1. BiSb$_3$Te$_6$ (Pm): PBE+D3(BJ) min. Sb–1NN distance 2.975 Å, longest Sb bond length in the first coordination shell 3.204 Å